Calculated properties

At the r2SCAN meta-GGA level, NbW2 (P-3m1) shows a bulk modulus B of 269 GPa.
According to r2SCAN meta-GGA, SrMg3Zn2 (P6/mmm) has a bulk modulus B of 40 GPa.
According to r2SCAN meta-GGA, Sr5Pd2Sn (#140) has a bulk modulus B of 32 GPa.
At the r2SCAN meta-GGA level, InAsO3 (#160) shows a bulk modulus B of 89 GPa.
At the r2SCAN meta-GGA level, LiAlSe2 (lithium aluminum selenide) (#33) shows a bulk modulus B of 40 GPa.
According to r2SCAN meta-GGA, Ti4NbN5 (#12) has a bulk modulus B of 301 GPa.
At the r2SCAN meta-GGA level, ThCr2Si2-type BaCo2As2 (I4/mmm) shows a bulk modulus B of 71 GPa.
At the r2SCAN meta-GGA level, YCoSn2 (#63) shows a bulk modulus B of 87 GPa.
At the r²SCAN+rVV10 level, C14H9Cl2N (#2) shows a bulk modulus B of 12 GPa.
At the r2SCAN meta-GGA level, ZrF4 (C2/c) shows a bulk modulus B of 141 GPa.
According to r²SCAN+rVV10, Ba2BiAlSe5 (Cmc21) has a bulk modulus B of 41 GPa.
According to r2SCAN meta-GGA, ScTiNi (Pnma) has a bulk modulus B of 113 GPa.
At the r2SCAN meta-GGA level, Ti2GaAl2 (P4/m) shows a bulk modulus B of 119 GPa.
According to r²SCAN+rVV10, La2YScSb4 (#10) has a bulk modulus B of 62 GPa.
At the r2SCAN meta-GGA level, Sc2AsS (#166) shows a bulk modulus B of 96 GPa.
At the r2SCAN meta-GGA level, LaMgPdCu (#160) shows a bulk modulus B of 66 GPa.
At the r²SCAN+U level, Ba3Fe2HfO9 (P-3m1) shows a bulk modulus B of 151 GPa.
According to r²SCAN+rVV10, Cu2CdGeTeSe3 (Cm) has a bulk modulus B of 64 GPa.
At the r2SCAN meta-GGA level, La15Y4Sc (P4/mmm) shows a bulk modulus B of 26 GPa.
At the r2SCAN meta-GGA level, Ca4RhGa (C2/c) shows a bulk modulus B of 30 GPa.
At the r2SCAN meta-GGA level, CaPt6B2 (#191) shows a bulk modulus B of 181 GPa.
At the r²SCAN+U+rVV10 level, Mn2PdO6 (C2/m) shows a bulk modulus B of 80 GPa.
According to r²SCAN+rVV10, Sr4As2Te (#227) has a bulk modulus B of 31 GPa.
At the r2SCAN meta-GGA level, SrBiF7 (#11) shows a bulk modulus B of 52 GPa.
At the r2SCAN meta-GGA level, GaZrTe (#129) shows a bulk modulus B of 88 GPa.
At the r2SCAN meta-GGA level, YTaPt6 (#123) shows a bulk modulus B of 225 GPa.
At the r2SCAN meta-GGA level, Cs4RhO5 (I4) shows a bulk modulus B of 27 GPa.
According to r2SCAN meta-GGA, Y2NbRu5B2 (P4/mbm) has a bulk modulus B of 213 GPa.
According to r2SCAN meta-GGA, Nd2OSeF2 (P63/m) has a bulk modulus B of 90 GPa.
According to r2SCAN meta-GGA, CaPd4ZnSb2 (R-3m) has a bulk modulus B of 78 GPa.
At the r2SCAN meta-GGA level, SrNbVO6 (#143) shows a bulk modulus B of 95 GPa.
At the r2SCAN meta-GGA level, ScRu3Sn2 (#164) shows a bulk modulus B of 190 GPa.